Computed values

MnFe₂ (Fmmm, no. 69), +0.8% biaxial strain parallel to (001)
functional: PBEsol
longest Mn–X distance (X = first-shell neighbor): 2.414 Å
out-of-plane strain ε_⊥ for the (001) orientation: -0.572 %

SrMn₂N₃ (Cmcm, no. 63)
functional: r2SCAN
longest Mn–X distance (X = first-shell neighbor): 1.888 Å

MnPdNi (C2/m, no. 12), at 5 GPa
functional: r2SCAN
longest Mn–X distance (X = first-shell neighbor): 2.792 Å
volumetric change: -2.971 %

MnIrZn₄ (C2/m, no. 12), +1% uniaxial strain parallel to [100]
functional: r2SCAN
longest Mn–X distance (X = first-shell neighbor): 2.799 Å
⟨ε_⊥⟩: -0.277 %